DFT results

According to transition-state theory on r2SCAN+rVV10, Mo(CO)6 adsorbed on amorphous HfO2 with a surface F density of 6.7 nm⁻² (1.19 nm² supercell) (remark: not checked against measurements; includes a rearrangement of the surface; one patch of a glass that a learned potential made; the slab has a lower form) has a Arrhenius activation energy of molecular desorption (250 °C) of 0.86 eV, a log10 of the prefactor of molecular desorption in s⁻¹ (250 °C) of 17.6, a log10 of the rate constant of molecular desorption in s⁻¹ (150 °C) of 7.3, a log10 of the rate constant of molecular desorption in s⁻¹ (250 °C) of 9.3, a log10 of the rate constant of molecular desorption in s⁻¹ (350 °C) of 10.6 and a log10 of the rate constant of molecular desorption in s⁻¹ (450 °C) of 11.5.
According to HSE06-D3(BJ)//r2SCAN+rVV10, the reaction O-[C3H9Si]* + AlH3(NMe3) → O-AlH2(NMe3)* + [C3H9Si]H (AlH3(NMe3) = trihydrido(trimethylamine)aluminium) at a full inhibitor layer of (dimethylamino)trimethylsilane (bound by SiMe3(NMe2) + H* → SiC3H9* + C2H7N; 0.7 per nm²) on methylated amorphous SiO2 with 2.8 × 10¹⁴ Si-CH3/cm² and 1.4 × 10¹⁴ OH/cm² (SiOCH model) (1.45 nm² supercell) (remark: not checked against measurements; one patch of a glass that a learned potential made; the slab may have a lower form) has a reaction energy (from the separated reactants to the adsorbed products) of -0.95 eV and a reaction energy (from the separated reactants to the separated products) of -0.58 eV.
At the transition-state theory on optB88-vdW//r2SCAN+rVV10 level, the reaction HfCl4 → HfCl3* + Cl* at a full inhibitor layer of 1-hexene (bound by BuCHCH2 → C6H11* + ½ H2; 2.7 per nm²), less one molecule per cell, on pristine Cu(111) (1.48 nm² supercell, gas pressure 10 Pa) (remark: not checked against measurements; the inhibitors move aside, over an unknown barrier; with estimated vibrations) shows a Arrhenius activation energy of the reaction from the adsorbed state (250 °C) of 0.25 eV, a log10 of the rate constant of the reaction from the adsorbed state in s⁻¹ (250 °C) of 10.7, a log10 of the reverse rate constant in s⁻¹ (250 °C) of 12.4 and a log10 of the forward rate per site in s⁻¹, ignoring the reverse reaction (250 °C) of 4.1.
According to transition-state theory on r2SCAN+rVV10, the reaction O-[C5H10F3Si]* + MoO2Cl2 → O-MoO2Cl* + [C5H10F3Si]Cl at a full inhibitor layer of (dimethylamino)dimethyl(3,3,3-trifluoropropyl)silane (bound by SiMe2(C2H4CF3)(NMe2) + H* → SiC5H10F3* + C2H7N; 1.8 per nm²), less one molecule per cell, on amorphous Al2O3 surface with an OH density of 7.2 nm⁻² (1.11 nm² supercell, gas pressure 10 Pa) (remark: not checked against measurements; one patch of a glass that a learned potential made; the slab has a lower form; with estimated vibrations) has a log10 of the prefactor of the reaction from the adsorbed state in s⁻¹ (400 °C) of 13.2 and a log10 of the rate constant of the reaction from the adsorbed state in s⁻¹ (400 °C) of 0.5.
At the r2SCAN+rVV10 level, the reaction MoOCl4 → MoOCl3* + Cl* on H/Ru(0001) (θ = 1 ML, fcc hollows) (1.01 nm² supercell) (remark: not checked against measurements) shows a reaction energy (from the separated reactants to the adsorbed products) of -0.58 eV.
At the optB88-vdW//r2SCAN+rVV10 level, NH3 adsorbed on a full inhibitor layer of butanethiol (bound by BuSH → C4H9S* + ½ H2; 6.1 per nm²) on pristine W(110) (1.48 nm² supercell) (remark: r2SCAN+rVV10 missed its lab check on layers' densities and losses; includes a rearrangement of the surface) shows a molecular adsorption energy (negative if bound) of -0.14 eV.
According to rev-vdW-DF2//r2SCAN+rVV10, the reaction Cl* + Hf(NMe2)4 → NMe2* + HfCl(NMe2)3 (Hf(NMe2)4 = tetrakis(dimethylamido)hafnium) on β-Si3N4(0001) with 6.0 Cl and 6.0 NH per nm² (1.50 nm² cell) (remark: r2SCAN+rVV10 missed its lab check on barriers) has an activation barrier (from the adsorbed state) of 2.03 eV and a transition-state energy (relative to the separated reactants) of 1.51 eV.
At the RPBE//r2SCAN+rVV10 level, the reaction Si(nPr)(OMe)3 → C6H15O3Si* + H* (by C-H scission, with the H going to the surface's N; Si(nPr)(OMe)3 = trimethoxy(propyl)silane) on bare cubic TaN(100), distorted (1.54 nm² cell) (remark: r2SCAN+rVV10 missed its lab check on barriers; a structure isn't fully relaxed; its electronic state is in doubt; the ideal slab's distortion is peculiar to this cell) shows an activation barrier (from the adsorbed state) of 2.03 eV and a transition-state energy (relative to the separated reactants) of 1.50 eV.
At the transition-state theory on r2SCAN+rVV10 level, the reaction Mo(CO)6 → Mo(CO)5* + CO* at a full inhibitor layer of 1-hexyne (bound by BuCCH → C6H9* + ½ H2; 5.6 per nm²) on pristine (100) surface of TiN (1.78 nm² supercell, gas pressure 10 Pa) (remark: not checked against measurements; from a constrained structure, not a true saddle; its electronic state is in doubt; the final products' energy is unknown; the inhibitors move aside, over an unknown barrier; with estimated vibrations) shows a log10 of the net rate per site in s⁻¹, ignoring competing reactions (150 °C) of -45.0, a log10 of the net rate per site in s⁻¹, ignoring competing reactions (250 °C) of -36.8 and a log10 of the net rate per site in s⁻¹, ignoring competing reactions (350 °C) of -31.2.
At the transition-state theory on ωB97M-V//r2SCAN+rVV10 level, the reaction O-H* + Ru(tmm)(CO)3 → O-Ru(CO)3(tmm·H)* (Ru(tmm)(CO)3 = tricarbonyl(trimethylenemethane)ruthenium) on OH/H-terminated Si(100)-(2×1) (one of each per dimer, all OH on the same side of the dimer row) (1.18 nm² supercell, gas pressure 10 Pa) (remark: r2SCAN+rVV10 missed its lab check on sticking probabilities; the product can fall back, so it assumes a further step that takes 1 s) shows a log10 of the net rate per site in s⁻¹, ignoring competing reactions (150 °C) of -9.7, a log10 of the net rate per site in s⁻¹, ignoring competing reactions (250 °C) of -9.0, a log10 of the net rate per site in s⁻¹, ignoring competing reactions (350 °C) of -9.7 and a log10 of the net rate per site in s⁻¹, ignoring competing reactions (450 °C) of -10.3.
According to rev-vdW-DF2//r2SCAN+rVV10, H2O adsorbed on a full inhibitor layer of acetic acid (bound by AcOH → C2H3O2* + H*; 3.2 per nm²) on bare C54 TiSi2(001) surface (1.57 nm² supercell) (remark: r2SCAN+rVV10 missed its lab check on layers' densities and losses; includes a rearrangement of the surface; the slab has a lower form) has a molecular adsorption energy (negative if bound) of -0.78 eV.
According to transition-state theory on rev-vdW-DF2//r2SCAN+rVV10, the reaction HfCpCl3 → Hf(C5H5)Cl2* + Cl* (HfCpCl3 = trichloro(cyclopentadienyl)hafnium) on model Ru native oxide: disordered RuO2 overlayer on Ru(0001), 3.8 OH per nm² (1.57 nm² supercell, gas pressure 10 Pa) (remark: this method missed its lab check on sticking probabilities; a structure isn't fully relaxed; an unconfirmed saddle; includes a change of the surface's moments; its electronic state is in doubt; one patch of a glass that a learned potential made; with estimated vibrations) has a log10 of the rate constant of the reaction from the adsorbed state in s⁻¹ (250 °C) of 10.2.